First-principles data

1. GdO$_6$PaRa$_2$ (Fm$\bar{3}$m): r²SCAN nearest neighbours (Pa–O) 2.18 Å, nearest neighbours (Gd–O) 2.29 Å, nearest neighbours (Ra–O) 3.16 Å